Calculated properties

At the r2SCAN level, Sc4Mg11Si [P-6m2] shows a density of 2.18 g/cm³, a decomposition energy (negative if stable) of 120 meV atom⁻¹, an atomization energy per atom of 2.51 eV per atom and a DOS at EF of 0.53 per eV per atom. According to r2SCAN, Ta3Ru8Al7 [Cmmm] has a density of 9.96 g/cm³ and a decomposition energy (negative if stable) of -1 meV atom⁻¹. At the r2SCAN level, K3AuO2 [R-3c] shows a density of 4.38 g/cm³ and an atomization energy per atom of 3.07 eV per atom. At the PBEsol level, SrMgCdP2 [P21/c] shows a density of 4.16 g/cm³ and a decomposition energy (negative if stable) of -10 meV atom⁻¹. According to r2SCAN, Ni6RuZn [P4/mmm] has a density of 9.54 g/cm³, a decomposition energy (negative if stable) of 34 meV atom⁻¹, an atomization energy per atom of 4.49 eV per atom and a DOS at EF of 0.60 per eV per atom. At the r2SCAN level, Nb5Ge2B [I4/mcm] shows a density of 8.29 g/cm³, a decomposition energy (negative if stable) of 71 meV atom⁻¹, an atomization energy per atom of 6.31 eV per atom and a DOS at EF of 0.46 per eV per atom. According to r²SCAN+rVV10, CdSe (cadmium(II) selenide) [P3121] has a density of 6.58 g/cm³, a decomposition energy (negative if stable) of 61 meV atom⁻¹ and an atomization energy per atom of 2.68 eV per atom. In the lab, CdSe (P63mc) shows a cohesive energy of 484 kJ/mol (heats of formation). In the lab, CdSe (cadmoselite, wurtzite type, P63mc) shows a density of 5.66 g/cm³ (X-ray density). At the r2SCAN level, Fe15Co12Cu2Ga3 [P4/mmm] shows a density of 8.42 g/cm³, a decomposition energy (negative if stable) of 54 meV atom⁻¹, an atomization energy per atom of 4.62 eV per atom and a DOS at EF of 0.32 per eV per atom.